{"compound": "Sr2TeBr2", "space_group": "R-3m", "method": "SevenNet-l3i5+D3(BJ) (machine-learned potential)", "ΔHf [eV per atom]": -2.10}